Calculated properties

formula & symmetry & case & method & remark & result \\
\hline
LiHTe & Pmc2$_{1}$ & phosphorus at the tellurium position (site 2 of 2), x_P = 25% & DFT (LDA) & doubtful & total spin moment per cell 0.491 μB; highest spin moment of any atom 0.140 μB \\
TlCuMnSe$_{2}$ & I$\bar{4}$m2 & bismuth at the manganese position, 1/5 substitution & DFT-PBEsol & not the ground state & total spin moment per cell 19 μB; highest spin moment of any atom 4.001 μB \\
RbK₃Cu₂As₂ & Pm, monoclinic & neutral As monovacancy (8-fold site), supercell size: 32 atoms & DFT (LDA) & doubtful & total spin moment per cell 0.001 μB; highest spin moment of any atom 0.000 μB \\
calcium dioxide & C2/c & sodium at the calcium position, 1/18 substitution & DFT (LDA) & - & total spin moment per cell 0.902 μB; highest spin moment of any atom 0.103 μB \\
dimagnesium titanate & Pbam & neutral titanium monovacancy, simulation box of 28 atoms & r²SCAN+D3(BJ) & - & total spin moment per cell 4 μB; highest spin moment of any atom 0.728 μB \\
BaPbCl$_{4}$ & P4/mmm & neutral lead monovacancy, simulation box of 24 atoms & mBJ & - & total spin moment per cell 2 μB; highest spin moment of any atom 0.150 μB \\
ScInAl$_{2}$N$_{4}$ & P3m1 & neutral aluminum monovacancy (site 1 of 4), simulation box of 48 atoms & DFT-PBEsol & - & total spin moment per cell 3 μB; highest spin moment of any atom 0.386 μB \\
Mg$_{2}$SeI$_{2}$ & - & chlorine at the selenium position in a sheet, 1/9 substitution & HISS & doubtful & total spin moment per cell 1 μB \\
RuTlF$_{6}$ & R$\bar{3}$ & lead at the ruthenium position, 1/4 substitution & rev-vdW-DF2 & - & total spin moment per cell 8.001 μB; highest spin moment of any atom 1.940 μB \\
Al$_{3}$AsSb$_{2}$ & I$\bar{4}$m2 & neutral arsenic monovacancy, simulation box of 54 atoms & DFT (LDA) & doubtful & total spin moment per cell 0.499 μB; highest spin moment of any atom 0.084 μB \\
LiSr3TaO6 & R-3c & neutral Ta-on-Li antisite, 44-atom cell & DFT-r2SCAN & - & total spin moment per cell 1.998 μB; highest spin moment of any atom 0.896 μB \\
Sr$_{2}$MnTe$_{2}$F$_{2}$ & P$\bar{4}$m2 & neutral strontium monovacancy, simulation box of 28 atoms & r²SCAN+rVV10 & doubtful & total spin moment per cell 0.443 μB; highest spin moment of any atom 4.371 μB \\